r2SCAN predicts that lithium barium aluminum sulfide (LiBa2AlS4) (P21/m, monoclinic) has an electron effective mass m* of 0.50 mₑ.